The (Ge_Si + Mg_Si) complex in 4H-SiC in No. 186 was studied in HSE06, where its defect magnetic moment μ in the q = +1 state equals 3 Bohr magnetons, its defect magnetic moment μ in the q = 0 state equals 2 Bohr magnetons, its defect magnetic moment μ in the q = -1 state equals 1 Bohr magnetons and its defect magnetic moment μ in the q = -2 state equals 0 Bohr magnetons.

The (W_In + Zn_In) complex in bixbyite In₂O₃ in No. 206 was studied in HSE06, where its defect magnetic moment μ in the q = +2 state equals 0 Bohr magnetons.

Within HSE06, F on O's site next to Si on Al's site in rhombohedral LaAlO3 in R-3c is found to have a defect magnetic moment μ in the q = +2 state of 0 Bohr magnetons.

Within HSE06, a Mo_W center in 2H-WS₂ is found to have a defect magnetic moment μ in the q = 0 state of 0 Bohr magnetons.

The (C_Al + Ge_Al) complex in α-Al₂O₃ was studied in HSE06 (remark: C_Al–Ge_Al(-6) has rearranged away from the named sites; some electrons of C_Al–Ge_Al(-6) may be the host's own; C_Al–Ge_Al(-6) may not be converged), where its defect magnetic moment μ in the q = -6 state equals 0 Bohr magnetons.

Within HSE06, the (Al_La + Sr_La) complex in hexagonal La₂O₃ in No. 164 is found to have a defect magnetic moment μ in the q = 0 state of 1 Bohr magnetons and a defect magnetic moment μ in the q = -1 state of 0 Bohr magnetons.

Within HSE06, the (Ba_Hf + Ca_Hf) complex in m-HfO₂ (remark: the host may rearrange around Ba_Hf–Ca_Hf(-2)) is found to have a defect magnetic moment μ in the q = -2 state of 0 Bohr magnetons.

The (Ge_Zr + V_Zr) complex in monoclinic ZrO₂ in No. 14 was studied in HSE06 (remark: the host may rearrange around Ge_Zr–v_Zr(0)), where its defect magnetic moment μ in the q = 0 state equals 0 Bohr magnetons.

Within HSE06, the (V_O + Hᵢ) complex in C-type Sc₂O₃ (remark: the atom fills the vacancy) is found to have a defect magnetic moment μ in the q = +1 state of 0 Bohr magnetons and a defect magnetic moment μ in the q = 0 state of 1 Bohr magnetons.

Within HSE06, the (In_Zn + V_Se) complex in zinc-blende ZnSe is found to have a defect magnetic moment μ in the q = +3 state of 0 Bohr magnetons, a defect magnetic moment μ in the q = +1 state of 0 Bohr magnetons and a defect magnetic moment μ in the q = -1 state of 0 Bohr magnetons.

Within HSE06, the (V_O + V_Ti) complex in rutile TiO₂ in No. 136 (remark: sensitive to the host's soft mode) is found to have a defect magnetic moment μ in the q = -2 state of 0 Bohr magnetons.

Within HSE06, the (As_Ga + Sn_Ga) complex in zinc-blende GaAs in No. 216 is found to have a defect magnetic moment μ in the q = +3 state of 0 Bohr magnetons, a defect magnetic moment μ in the q = +2 state of 1 Bohr magnetons, a defect magnetic moment μ in the q = +1 state of 0 Bohr magnetons and a defect magnetic moment μ in the q = 0 state of 1 Bohr magnetons.

Within HSE06, Mg on Ga's site next to Mg on Ga's site in zinc-blende GaP in F-43m is found to have a defect magnetic moment μ in the q = -1 state of 1 Bohr magnetons and a defect magnetic moment μ in the q = -2 state of 0 Bohr magnetons.

Within HSE06, F on O's site next to Y on Ge's site in α-quartz GeO2 in P3121 is found to have a defect magnetic moment μ in the q = +1 state of 1 Bohr magnetons, a defect magnetic moment μ in the q = 0 state of 0 Bohr magnetons and a defect magnetic moment μ in the q = -2 state of 0 Bohr magnetons.

Within HSE06, the (Al_Si + Kᵢ) complex in quartz (SiO₂) in No. 154 is found to have a defect magnetic moment μ in the q = +1 state of 1 Bohr magnetons and a defect magnetic moment μ in the q = 0 state of 0 Bohr magnetons.

The (Sb_Si + Siᵢ) complex in diamond cubic Si was studied in HSE06, where its defect magnetic moment μ in the q = +3 state equals 0 Bohr magnetons, its defect magnetic moment μ in the q = +2 state equals 1 Bohr magnetons and its defect magnetic moment μ in the q = 0 state equals 1 Bohr magnetons.

The (Cd_Ga + Si_Ga) complex in wurtzite GaN was studied in HSE06, where its defect magnetic moment μ in the q = +1 state equals 1 Bohr magnetons and its defect magnetic moment μ in the q = 0 state equals 0 Bohr magnetons.

Within HSE06, the (Mo_W + Hᵢ) complex in 2H-WSe₂ is found to have a defect magnetic moment μ in the q = +1 state of 0 Bohr magnetons and a defect magnetic moment μ in the q = 0 state of 1 Bohr magnetons.

Within HSE06, Si on Ga's site next to a vacancy of Zn in InGaZnO4 in P2/m (an ordered alloy) (remark: the host may rearrange around Si_Ga–v_Zn(+2); a lower state of Si_Ga–v_Zn(+2) may be missing) is found to have a defect magnetic moment μ in the q = +2 state of 1 Bohr magnetons.

The (V_Si + Fᵢ) complex in zinc-blende SiGe in No. 216 (ordered alloy structure) was studied in HSE06 (remark: v_Si–F_i(-1) can rearrange into a lower defect; another spin is within 0.1 eV), where its defect magnetic moment μ in the q = -1 state equals 2 Bohr magnetons.

Cl on Te's site next to interstitial H in zinc-blende CdTe in F-43m was studied in HSE06, where its defect magnetic moment μ in the q = +2 state equals 0 Bohr magnetons and its defect magnetic moment μ in the q = 0 state equals 0 Bohr magnetons.

Within HSE06, the (Fe_Ga + Hᵢ) complex in monoclinic Ga₂O₃ is found to have a defect magnetic moment μ in the q = +2 state of 4 Bohr magnetons, a defect magnetic moment μ in the q = +1 state of 5 Bohr magnetons and a defect magnetic moment μ in the q = 0 state of 4 Bohr magnetons.

A Zn_Ge center in diamond-cubic Ge in No. 227 was studied in HSE06, where its defect magnetic moment μ in the q = -2 state equals 0 Bohr magnetons.

The (V_N + Hᵢ) complex in h-BN in No. 194 was studied in HSE06, where its defect magnetic moment μ in the q = +2 state equals 0 Bohr magnetons, its defect magnetic moment μ in the q = 0 state equals 0 Bohr magnetons and its defect magnetic moment μ in the q = -1 state equals 1 Bohr magnetons.

The (Ag_Zn + N_O) complex in wurtzite ZnO was studied in HSE06, where its defect magnetic moment μ in the q = +3 state equals 1 Bohr magnetons, its defect magnetic moment μ in the q = +2 state equals 2 Bohr magnetons, its defect magnetic moment μ in the q = 0 state equals 2 Bohr magnetons and its defect magnetic moment μ in the q = -1 state equals 1 Bohr magnetons.

A Si_Y center in cubic Y₂O₃ was studied in HSE06 (remark: some electrons of Si_Y(-2) may be the host's own), where its defect magnetic moment μ in the q = -2 state equals 1 Bohr magnetons.

Si vacancy in β-Si3N4 in P63/m was studied in HSE06 (remark: v_Si can rearrange into a lower defect), where its defect magnetic moment μ in the q = 0 state equals 2 Bohr magnetons, its defect magnetic moment μ in the q = -1 state equals 1 Bohr magnetons, its defect magnetic moment μ in the q = -2 state equals 0 Bohr magnetons and its defect magnetic moment μ in the q = -3 state equals 1 Bohr magnetons.

The (W_Hf + V_Zr) complex in ZrHfO₄ in No. 7 (ordered alloy structure) was studied in HSE06 (remark: some electrons of W_Hf–v_Zr(-8) may be the host's own; W_Hf–v_Zr(-8) may not be converged; the host may rearrange around W_Hf–v_Zr(-8); a level of W_Hf–v_Zr may be missing), where its defect magnetic moment μ in the q = -8 state equals 0 Bohr magnetons.

Within HSE06, the (V_Si + Hᵢ) complex in hafnon (HfSiO₄) is found to have a defect magnetic moment μ in the q = -3 state of 0 Bohr magnetons.

Within HSE06, the (N_O + O_N) complex in sinoite (Si₂N₂O) is found to have a defect magnetic moment μ in the q = +1 state of 1 Bohr magnetons, a defect magnetic moment μ in the q = 0 state of 0 Bohr magnetons and a defect magnetic moment μ in the q = -2 state of 0 Bohr magnetons.

The (Mg_C + Cᵢ) complex in diamond (C) was studied in HSE06 (remark: Mg_C–C_i(+2) has rearranged away from the named sites), where its defect magnetic moment μ in the q = +2 state equals 0 Bohr magnetons.

The (C_S + N_S) complex in 2H-MoS₂ was studied in HSE06, where its defect magnetic moment μ in the q = -1 state equals 0 Bohr magnetons.